low-cristobalite SiO₂(101) carrying 4.9 single silanol (≡Si–OH) sites per nm², etch step (*CH2)(*O)2SiF + HF(g) + NH3(g) → (*CH2)(*O)SiF2 + *OH + NH3(g) (HF breaking the Si-O back bond, with NH3 as the proton's relay; CH2 in place of one of the site's O neighbours), in-plane cell area of 1.63 nm²
functional: r2SCAN+rVV10
length of the new Si-F bond in the product: 1.61 Å
length of the new O-H bond in the product: 0.97 Å

Si(100)-(2×1) surface with every surface dimer terminated by one F per atom, etch step (*Si)SiF3 → *SiF + SiF2(g) (SiF2 leaving; once the site has reacted with 2 F2), cell area 1.18 nm²
functional: r2SCAN+rVV10
length of the new Si-F bond in the product: 1.61 Å